Computed values

Task: estimate the r2SCAN meta-GGA result for Cl substituting for Al at the metastable form of the coincidence interface of Al-terminated θ-CuAl2(001) with Ta-terminated WC-type TaN(0001) (substitutional at the most loosely packed Al site, 1.08 nm² per solute, 3:15 supercell matching, rotation 15°, in-plane strain in TaN of 0.1% and -3.7%) (remark: not checked against measurements; an idealized interface, with no sites tried inside the TaN; the clean interface may be only metastable).
Answer: segregation energy from a substitutional site in bulk CuAl2 (negative if bound) -0.71 eV

Task: estimate the r2SCAN+rVV10//rev-vdW-DF2 result for HF adsorbed on CsCl-type RuSi(110) with Ru/Si termination (remark: the same calculation in rev-vdW-DF2 missed its lab check).
Answer: adsorption energy (negative if bound) -0.21 eV

Task: estimate the r2SCAN meta-GGA result for Mn on In's site at the antiphase boundary on (110) in InAs in F-43m (after sliding sideways from the ideal structure, charge -1) (remark: not checked against measurements).
Answer: segregation energy (on the site nearest the fault plane, negative if bound) 0.339 eV and segregation energy (on the lowest site near the fault, negative if bound) -0.042 eV

Q: What does PBEsol on HSE06 geometries give for substitutional Fe on the Ti site (Fe_Ti) in anatase (TiO2) (charge -1, spin 5/2, about D2d symmetry, nucleus: O with 2 Ti at 1.88 to 1.95 Å and 1 Fe at 1.98 Å, 1.98 Å from the atom with the most spin, mean of 4 alike)?
A: The isotropic ¹⁷O hyperfine coupling a is -13.5 MHz, the axial ¹⁷O hyperfine coupling b (A∥ = a + 2b) is -1.85 MHz, the quadrupole coupling eQVzz/h of ¹⁷O is -1.47 MHz and the net spin on the atom (in its Voronoi cell) is 0.116 electrons.

Task: estimate the r2SCAN + Kubo-Greenwood on PBEsol geometries result for randomly placed Ir vacancies in IrAl in Pm-3m (6.1 per 100 lattice sites, or 12% of the Ir sites, atoms at rest, averaged over directions) (remark: not checked against measurements; over 15% unsure, as the sampled cells differ; spin-orbit coupling, which is left out, would probably raise it).
Answer: residual resistivity 71.1 μΩ cm and residual resistivity per defect concentration 12 μΩ cm per % of sites

Q: What does HSE06 hybrid DFT give for Ni in an interstitial position (Ni_i) in diamond cubic Si (remark: a lower state may be missing; a further charge may be stable; this method missed its lab check)?
A: The only stable charge is 0.00 e.

Q: What does PBEsol on rescaled r2SCAN geometries give for an isolated 0.68 nm thick (112) slab of NbAs in I41md (thickness: 6 atomic layers, surfaces: nonequivalent, top termination: Nb, temperature: 300 K, current direction: [1-10]) (remark: not checked against measurements; functionals differ widely on its moments)?
A: The ballistic conductance per width (Fermi level shifted by -0.2 eV) is 1.96 G₀/nm, the ballistic conductance per width (Fermi level shifted by -0.1 eV) is 2.89 G₀/nm, the ballistic conductance per width (Fermi level shifted by +0.1 eV) is 3.52 G₀/nm and the ballistic conductance per width (Fermi level shifted by +0.2 eV) is 2.68 G₀/nm.

Q: What does rev-vdW-DF2 give for the reaction Sc(acac)3(g) + 6 AlH3(N(CH3)3)(g) → Al3Sc(s) + 3 AlH2(acac)(g) + 6 N(CH3)3(g) + 6 H2(g) (acac: acetylacetonate) (remark: this method missed its lab check, putting depositions too far uphill)?
A: The electronic reaction energy is 0.82 eV, the reaction free energy with each gas at 1 bar (200 °C) is -4.45 eV, the reaction free energy with each gas at 1 bar (300 °C) is -5.45 eV and the reaction free energy with each gas at 1 bar (400 °C) is -6.47 eV.

Task: estimate the r2SCAN+rVV10 result for wurtzite AlN with La on 16.7% of the cation sites ((0001) film at -2% biaxial strain, one quasi-random Al40La8N48 cell).
Answer: mean Born effective charge of Al (perpendicular to c) 2.60 e, mean Born effective charge of Al (along c) 2.72 e, mean Born effective charge of La (perpendicular to c) 3.84 e, mean Born effective charge of La (along c) 4.03 e, mean Born effective charge of N (perpendicular to c) -2.80 e and mean Born effective charge of N (along c) -2.94 e

Q: What does HSE06 on r2SCAN geometries give for an In atom (bonded to 5 O; 3.42 Å from the defect) at an O vacancy (charge 0; the missing O was bonded to 1 In and 2 Ga; nearest metals In at 1.6 Å, Ga at 1.7 Å, Ga at 2.9 Å, In at 3.1 Å and Zn at 3.4 Å) in amorphous InGaZnO_x (In/Ga/Zn molar ratio 1/2/1) (remark: such values missed their lab check, which had only other elements; a learned potential made the glass; includes a lasting rearrangement of the glass)?
A: The quadrupole coupling C_Q of ¹¹⁵In is 210 MHz.

Q: What does r2SCAN+rVV10 give for pseudomorphic Al on Ag(110)?
A: The biaxial misfit strain (positive if stretched) (against its own fcc (110)) is 2.2 %.

Task: estimate the DD-PBE0 result for N_O in amorphous In-Zn oxide (In:Zn = 1:2) (site: O, original bond lengths: O–Zn 1.95 and 1.98 Å, O–In 2.17 and 2.28 Å) (remark: a learned potential made the glass; not checked against measurements, and a related check on crystals missed; one site in one model).
Answer: reaction energy of filling the O vacancy (negative if favourable) (from ½N2, charge 0 when empty and -1 when filled, Fermi level at the conduction band minimum) 1.20 eV and reaction energy of filling the O vacancy (negative if favourable) (from ½N2, charge +2 when empty and -1 when filled, Fermi level at the conduction band minimum) 2.55 eV

Task: estimate the optB88-vdW//rev-vdW-DF2 result for the adsorbed Ta(NH2)Cl2 species on the N-terminated (10-11) facet of ε-phase TaN (remark: the same calculation in rev-vdW-DF2 missed its lab check).
Answer: formation energy (against Ta(s), HCl(g), NH3(g) and H2(g)) -5.48 eV

Task: estimate the r2SCAN meta-GGA result for an isolated 1.1 nm thick (100) slab of CoSi in P213 (20-atomic-layer slab, both surfaces Co/Si-terminated and cut 0.87 Å above the next Co/Si layer, ordered O adlayer on the top surface at 5.2 atoms/nm²) (remark: not checked against measurements; magnetic here, unlike the bulk, perhaps spuriously).
Answer: adsorption energy per O atom (against ½ O2, negative if bound, without zero-point energy) -2.85 eV

Task: estimate the HSE06 on r2SCAN+rVV10 geometries result for polar o-ZrO2 co-doped on the cation sublattice with Gd (3.12%) and Ta (3.12%) (zero stress, single Zr30GdTaO64 SQS cell, homogeneous polarization switching with polar and spacer layers interchanged) (remark: not checked against measurements; the band's highest image may be no saddle; may be too low, as this method's own top may lie elsewhere; another path to the same state is lower).
Answer: switching barrier 36.9 meV per formula unit

Task: estimate the PBE0-D3(BJ)//ωB97X-D3(BJ) result for the gas-phase dissociative electron attachment e⁻ + Al(O)Me → AlMe + O⁻ (remark: not checked against measurements).
Answer: thermochemical threshold energy at 0 K 3.69 eV